Within r2SCAN+rVV10, the (110) surface of Li4RhIrPd8Ag6In12 in F-43m is found to have a surface formation energy of 1.11 J m-2. Be3TeSe2 in P61 was studied in HSE, where its computed minimum direct band gap equals 3.60 eV.